Computed values

[DFT (r2SCAN)] amorphous In-Ga mixed oxide with a molar In-to-Ga ratio of 1:1, O atom (bonded to 1 In and 2 Ga; 2.75 Å from the defect) at interstitial H (charge -1; as H on metal; nearest metals Ga at 1.5 Å, Ga at 2.6 Å, Ga at 2.9 Å, In at 2.9 Å and Ga at 3.0 Å) (remark: not checked against measurements; a learned potential made the glass; usually not the lowest form at this charge; includes a lasting rearrangement of the glass; without the cell's charged background, about 0.2 eV higher per unit of positive charge; with the core hole its sign may differ): initial-state O 1s binding-energy shift (relative to its element's mean in the defect-free film) = -0.06 eV, initial-state O 1s binding-energy shift (relative to the same atom without the defect) = -0.20 eV
[DFT (r2SCAN)] amorphous 2:1:2 indium-gallium-zinc oxide, O atom (bonded to 2 In and 2 Zn; 3.05 Å from the defect) at an O vacancy with one H 2.2 Å away (charge -1; as H on metal; the missing O was bonded to 3 In and 1 Ga; the metals nearest to the vacant site are Ga at 1.6 Å, In at 2.2 Å, In at 2.5 Å, In at 2.5 Å and Ga at 3.4 Å) (remark: not checked against measurements; a learned potential made the glass; it may ionize in a larger cell; metals trap two of the electrons, and in HSE06 such forms are almost never as stable as charge +1; without the cell's charged background, about 0.2 eV higher per unit of positive charge; with the core hole its sign may differ): initial-state O 1s binding-energy shift (relative to its element's mean in the defect-free film) = -0.17 eV, initial-state O 1s binding-energy shift (relative to the same atom without the defect) = -0.33 eV
[DFT (r2SCAN)] amorphous 1:4:1 indium-gallium-zinc oxide, O atom (bonded to 3 In; 2.89 Å from the defect) at interstitial H (charge -1; as H on metal; nearest metals Ga at 1.7 Å, Zn at 1.9 Å, Zn at 2.6 Å, Ga at 3.1 Å and Ga at 3.3 Å) (remark: not checked against measurements; a learned potential made the glass; usually not the lowest form at this charge; without the cell's charged background, about 0.2 eV higher per unit of positive charge; with the core hole its sign may differ): initial-state O 1s binding-energy shift (relative to its element's mean in the defect-free film) = -0.71 eV, initial-state O 1s binding-energy shift (relative to the same atom without the defect) = -0.01 eV
[DFT (r2SCAN)] amorphous In-Zn mixed oxide with a molar In-to-Zn ratio of 1:1, O atom (bonded to 3 In; to 4 In without the defect; 2.03 Å from the defect) at an O vacancy holding two H (charge 0; as two H on metals; the missing O was bonded to 3 In; nearest metals In at 1.9 Å, In at 2.3 Å, In at 2.4 Å, Zn at 3.2 Å and Zn at 3.3 Å) (remark: not checked against measurements; a learned potential made the glass; includes a lasting rearrangement of the glass; with the core hole its sign may differ): initial-state O 1s binding-energy shift (relative to its element's mean in the defect-free film) = -0.06 eV, initial-state O 1s binding-energy shift (relative to the same atom without the defect) = -0.05 eV
[DFT (r2SCAN)] amorphous In-Zn mixed oxide with a molar In-to-Zn ratio of 1:2, O atom (bonded to 2 In and 1 Zn; 3.58 Å from the defect) at interstitial H (charge -1; as H on metal; nearest metals Zn at 1.7 Å, Zn at 2.0 Å, In at 2.0 Å, In at 2.8 Å and Zn at 3.3 Å) (remark: not checked against measurements; a learned potential made the glass; it may ionize in a larger cell; usually not the lowest form at this charge; without the cell's charged background, about 0.2 eV higher per unit of positive charge; with the core hole its sign may differ): initial-state O 1s binding-energy shift (relative to its element's mean in the defect-free film) = -1.14 eV, initial-state O 1s binding-energy shift (relative to the same atom without the defect) = -0.08 eV
[DFT (r2SCAN)] amorphous In-Zn mixed oxide with a molar In-to-Zn ratio of 2:1, O atom (neighbours Zn at 2.16 Å (which has 5 O), In at 2.27 Å (6 O), In at 2.28 Å (5 O), In at 2.28 Å (5 O), In at 2.34 Å (5 O); 2.38 Å from the defect) at an O vacancy holding one H (charge +1; as H on metal; the missing O was bonded to 3 In; nearest metals In at 2.0 Å, In at 2.3 Å, In at 2.4 Å, In at 3.1 Å and In at 3.2 Å) (remark: not checked against measurements; a learned potential made the glass; the structure isn't a minimum in HSE06; without the cell's charged background, about 0.2 eV higher per unit of positive charge; with the core hole its sign may differ): initial-state O 1s binding-energy shift (relative to its element's mean in the defect-free film) = 0.46 eV, initial-state O 1s binding-energy shift (relative to the same atom without the defect) = 0.39 eV
[DFT (r2SCAN)] amorphous In-Ga mixed oxide with a molar In-to-Ga ratio of 1:2, O atom (bonded to 2 In and 2 Ga; 3.31 Å from the defect) at an O vacancy (charge 0; the missing O was bonded to 2 In and 1 Ga; nearest metals In at 1.6 Å, Ga at 1.8 Å, In at 2.7 Å, Ga at 3.0 Å and Ga at 3.3 Å) (remark: not checked against measurements; a learned potential made the glass; with the core hole its sign may differ): initial-state O 1s binding-energy shift (relative to its element's mean in the defect-free film) = -0.64 eV, initial-state O 1s binding-energy shift (relative to the same atom without the defect) = -0.08 eV
[DFT (r2SCAN)] amorphous 5:1:6 indium-gallium-zinc oxide, O atom (bonded to 1 In and 3 Zn; 2.66 Å from the defect) at an O vacancy holding two H (charge +2; as one H on metal and a hydroxyl; the missing O was bonded to 1 In and 2 Zn; nearest metals Zn at 1.9 Å, Zn at 2.0 Å, In at 2.2 Å, Zn at 2.7 Å and Zn at 3.1 Å) (remark: not checked against measurements; a learned potential made the glass; without the cell's charged background, about 0.2 eV higher per unit of positive charge; with the core hole its sign may differ): initial-state O 1s binding-energy shift (relative to its element's mean in the defect-free film) = -0.01 eV, initial-state O 1s binding-energy shift (relative to the same atom without the defect) = -0.13 eV
[DFT (r2SCAN)] amorphous Ga-Zn mixed oxide with a molar Ga-to-Zn ratio of 1:5, O atom (bonded to 4 Zn; to 5 Zn without the defect; 3.57 Å from the defect) at an O vacancy holding two H (charge 0; as two H on metals; the missing O was bonded to 1 Ga and 3 Zn; nearest metals Ga at 1.6 Å, Zn at 2.1 Å, Zn at 2.2 Å, Zn at 3.0 Å and Zn at 3.5 Å) (remark: not checked against measurements; a learned potential made the glass; includes a lasting rearrangement of the glass; with the core hole its sign may differ): initial-state O 1s binding-energy shift (relative to its element's mean in the defect-free film) = -0.59 eV, initial-state O 1s binding-energy shift (relative to the same atom without the defect) = -0.10 eV
[DFT (r2SCAN)] amorphous Ga-Zn mixed oxide with a molar Ga-to-Zn ratio of 2:1, O atom (bonded to 3 Ga; 3.01 Å from the defect) at an O vacancy (charge 0; the missing O was bonded to 2 Ga and 1 Zn; nearest metals Ga at 1.5 Å, Ga at 1.6 Å, Zn at 1.6 Å, Zn at 3.7 Å and Ga at 3.8 Å) (remark: not checked against measurements; a learned potential made the glass; with the core hole its sign may differ): initial-state O 1s binding-energy shift (relative to its element's mean in the defect-free film) = -0.57 eV, initial-state O 1s binding-energy shift (relative to the same atom without the defect) = 0.12 eV
[DFT (r2SCAN)] low-density a-InGaZnO4 (ρ = 5.53 g/cm³), O atom (bonded to 1 In and 2 Ga; 3.35 Å from the defect) at an O vacancy with one H 2.7 Å away (charge -1; as H on metal; the missing O was bonded to 2 In and 1 Zn; the metals nearest to the vacant site are Zn at 1.7 Å, In at 1.7 Å, In at 2.3 Å, Zn at 3.2 Å and In at 3.3 Å) (remark: not checked against measurements; a learned potential made the glass; metals trap two of the electrons, and in HSE06 such forms are almost never as stable as charge +1; without the cell's charged background, about 0.2 eV higher per unit of positive charge; with the core hole its sign may differ): initial-state O 1s binding-energy shift (relative to its element's mean in the defect-free film) = 0.08 eV, initial-state O 1s binding-energy shift (relative to the same atom without the defect) = -0.03 eV
[DFT (r2SCAN)] amorphous In-Ga mixed oxide with a molar In-to-Ga ratio of 2:1, O atom (bonded to 4 In; 3.65 Å from the defect) at an O vacancy (charge 0; the missing O was bonded to 3 In and 1 Ga; nearest metals In at 2.0 Å, In at 2.1 Å, In at 2.1 Å, Ga at 2.3 Å and Ga at 4.0 Å) (remark: not checked against measurements; a learned potential made the glass; it may ionize in a larger cell; with the core hole its sign may differ): initial-state O 1s binding-energy shift (relative to its element's mean in the defect-free film) = -0.14 eV, initial-state O 1s binding-energy shift (relative to the same atom without the defect) = -0.04 eV
[DFT (r2SCAN)] amorphous Ga-Zn mixed oxide with a molar Ga-to-Zn ratio of 1:2, O atom (bonded to 4 Zn; 2.96 Å from the defect) at an O vacancy holding one H (charge +1; as H on metal; the missing O was bonded to 1 Ga and 2 Zn; nearest metals Ga at 1.7 Å, Zn at 2.0 Å, Zn at 2.1 Å, Ga at 3.0 Å and Zn at 3.4 Å) (remark: not checked against measurements; a learned potential made the glass; without the cell's charged background, about 0.2 eV higher per unit of positive charge; with the core hole its sign may differ): initial-state O 1s binding-energy shift (relative to its element's mean in the defect-free film) = 0.27 eV, initial-state O 1s binding-energy shift (relative to the same atom without the defect) = 0.19 eV
[DFT (r2SCAN)] amorphous In-Ga-Zn oxide (In:Ga:Zn = 3:1:1), O atom (bonded to 3 In; 2.14 Å from the defect) at interstitial H (charge -1; as a hydroxyl; nearest metals Ga at 2.5 Å, In at 2.6 Å, In at 2.6 Å, Ga at 2.6 Å and In at 3.1 Å) (remark: not checked against measurements; a learned potential made the glass; metals trap two of the electrons, and in HSE06 such forms are almost never as stable as charge +1; without the cell's charged background, about 0.2 eV higher per unit of positive charge; with the core hole its sign may differ): initial-state O 1s binding-energy shift (relative to its element's mean in the defect-free film) = -0.37 eV, initial-state O 1s binding-energy shift (relative to the same atom without the defect) = 0.30 eV
[DFT (r2SCAN)] amorphous 1:1:2 indium-gallium-zinc oxide, O atom (bonded to 1 Ga and 3 Zn; 3.17 Å from the defect) at an O vacancy (charge +2; the missing O was bonded to 1 Ga and 3 Zn; nearest metals Zn at 2.1 Å, Zn at 2.3 Å, Ga at 2.9 Å, Zn at 2.9 Å and Zn at 3.4 Å) (remark: not checked against measurements; a learned potential made the glass; without the cell's charged background, about 0.2 eV higher per unit of positive charge; with the core hole its sign may differ): initial-state O 1s binding-energy shift (relative to its element's mean in the defect-free film) = 0.40 eV, initial-state O 1s binding-energy shift (relative to the same atom without the defect) = -0.13 eV
[DFT (r2SCAN)] amorphous In-Zn mixed oxide with a molar In-to-Zn ratio of 5:1, O atom (bonded to 3 In; 3.20 Å from the defect) at an O vacancy holding two H (charge 0; as two H on metals; the missing O was bonded to 3 In; nearest metals In at 2.0 Å, In at 2.3 Å, In at 2.5 Å, Zn at 2.9 Å and In at 3.4 Å) (remark: not checked against measurements; a learned potential made the glass; with the core hole its sign may differ): initial-state O 1s binding-energy shift (relative to its element's mean in the defect-free film) = -0.68 eV, initial-state O 1s binding-energy shift (relative to the same atom without the defect) = -0.03 eV
[DFT (r2SCAN)] amorphous In-Ga mixed oxide with a molar In-to-Ga ratio of 3:1, O atom (bonded to 4 In; 3.02 Å from the defect) at an O vacancy holding one H (charge +1; as H on metal; the missing O was bonded to 4 In; nearest metals In at 2.2 Å, In at 2.4 Å, In at 2.6 Å, In at 2.7 Å and Ga at 2.9 Å) (remark: not checked against measurements; a learned potential made the glass; without the cell's charged background, about 0.2 eV higher per unit of positive charge; with the core hole its sign may differ): initial-state O 1s binding-energy shift (relative to its element's mean in the defect-free film) = 0.14 eV, initial-state O 1s binding-energy shift (relative to the same atom without the defect) = 0.00 eV
[DFT (r2SCAN)] amorphous 4:1:1 indium-gallium-zinc oxide, O atom (bonded to 2 In and 1 Ga; 2.90 Å from the defect) at interstitial H (charge -1; as a hydroxyl; nearest metals Ga at 2.5 Å, Ga at 2.5 Å, In at 2.6 Å, In at 2.7 Å and In at 2.8 Å) (remark: not checked against measurements; a learned potential made the glass; the structure isn't a minimum in HSE06; metals trap two of the electrons, and in HSE06 such forms are almost never as stable as charge +1; without the cell's charged background, about 0.2 eV higher per unit of positive charge; with the core hole its sign may differ): initial-state O 1s binding-energy shift (relative to its element's mean in the defect-free film) = -0.25 eV, initial-state O 1s binding-energy shift (relative to the same atom without the defect) = -0.20 eV
[DFT (r2SCAN)] amorphous 2:3:1 indium-gallium-zinc oxide, O atom (bonded to 2 In and 1 Ga; 3.77 Å from the defect) at an O vacancy holding two H (charge +2; as one H on metal and a hydroxyl; the missing O was bonded to 2 In and 2 Ga; nearest metals Ga at 1.9 Å, Ga at 2.4 Å, In at 2.5 Å, In at 3.0 Å and In at 3.4 Å) (remark: not checked against measurements; a learned potential made the glass; without the cell's charged background, about 0.2 eV higher per unit of positive charge; with the core hole its sign may differ): initial-state O 1s binding-energy shift (relative to its element's mean in the defect-free film) = 0.02 eV, initial-state O 1s binding-energy shift (relative to the same atom without the defect) = 0.03 eV
[DFT (r2SCAN)] amorphous 1:2:1 indium-gallium-zinc oxide, O atom (neighbours Ga at 1.84 Å (which has 4 O), Zn at 1.88 Å (4 O), Zn at 1.94 Å (3 O); 2.67 Å from the defect) at an O vacancy holding one H (charge -1; as H on metal; the missing O was bonded to 2 In and 1 Ga; nearest metals Zn at 1.6 Å, Ga at 1.7 Å, In at 2.3 Å, In at 2.5 Å and In at 3.7 Å) (remark: not checked against measurements; a learned potential made the glass; metals trap two of the electrons, and in HSE06 such forms are almost never as stable as charge +1; without the cell's charged background, about 0.2 eV higher per unit of positive charge; with the core hole its sign may differ): initial-state O 1s binding-energy shift (relative to its element's mean in the defect-free film) = -0.38 eV, initial-state O 1s binding-energy shift (relative to the same atom without the defect) = -0.81 eV
[DFT (r2SCAN)] amorphous In-Ga mixed oxide with a molar In-to-Ga ratio of 1:5, O atom (neighbours Ga at 1.86 Å (which has 4 O), Ga at 1.91 Å (5 O), In at 2.14 Å (6 O); 3.73 Å from the defect) at an O vacancy (charge +2; the missing O was bonded to 1 In and 2 Ga; nearest metals Ga at 2.5 Å, In at 2.7 Å, In at 3.4 Å, Ga at 3.6 Å and Ga at 3.7 Å) (remark: not checked against measurements; a learned potential made the glass; includes a lasting rearrangement of the glass; without the cell's charged background, about 0.2 eV higher per unit of positive charge; with the core hole its sign may differ): initial-state O 1s binding-energy shift (relative to its element's mean in the defect-free film) = -0.37 eV, initial-state O 1s binding-energy shift (relative to the same atom without the defect) = -0.60 eV
[DFT (r2SCAN)] amorphous Ga-Zn mixed oxide with a molar Ga-to-Zn ratio of 5:1, O atom (bonded to 3 Ga; 2.37 Å from the defect) at interstitial H (charge -1; as a hydroxyl; nearest metals Ga at 2.3 Å, Ga at 2.4 Å, Ga at 2.4 Å, Zn at 2.7 Å and Ga at 3.1 Å) (remark: not checked against measurements; a learned potential made the glass; metals trap two of the electrons; includes a lasting rearrangement of the glass; without the cell's charged background, about 0.2 eV higher per unit of positive charge; with the core hole its sign may differ): initial-state O 1s binding-energy shift (relative to its element's mean in the defect-free film) = -0.21 eV, initial-state O 1s binding-energy shift (relative to the same atom without the defect) = -0.52 eV
[DFT (r2SCAN)] amorphous Ga-Zn mixed oxide with a molar Ga-to-Zn ratio of 1:1, O atom (bonded to 1 Ga and 2 Zn; 3.56 Å from the defect) at interstitial H (charge -1; as H on metal; nearest metals Zn at 1.6 Å, Ga at 2.1 Å, Ga at 2.4 Å, Zn at 3.0 Å and Zn at 3.1 Å) (remark: not checked against measurements; a learned potential made the glass; usually not the lowest form at this charge; without the cell's charged background, about 0.2 eV higher per unit of positive charge; with the core hole its sign may differ): initial-state O 1s binding-energy shift (relative to its element's mean in the defect-free film) = -0.53 eV, initial-state O 1s binding-energy shift (relative to the same atom without the defect) = -0.19 eV
[DFT (r2SCAN)] amorphous 1:3:6 indium-gallium-zinc oxide, O atom (bonded to 1 In and 3 Zn; 3.46 Å from the defect) at an O vacancy with one H 2.3 Å away (charge -1; as H on metal; the missing O was bonded to 1 Ga and 3 Zn; the metals nearest to the vacant site are Ga at 1.5 Å, Zn at 1.7 Å, Zn at 1.7 Å, Zn at 2.6 Å and In at 3.4 Å) (remark: not checked against measurements; a learned potential made the glass; metals trap two of the electrons, and in HSE06 such forms are almost never as stable as charge +1; without the cell's charged background, about 0.2 eV higher per unit of positive charge; with the core hole its sign may differ): initial-state O 1s binding-energy shift (relative to its element's mean in the defect-free film) = -0.31 eV, initial-state O 1s binding-energy shift (relative to the same atom without the defect) = -0.01 eV